DFT results

HSEsol+SOC predicts that Nb3VFe4Sb4 in P-43m (remark: doubtful: it includes the strain energy of another functional's geometry) has an excess enthalpy over a mechanical mixture of F-43m NbFeSb and F-43m VFeSb of 11.20 meV/atom.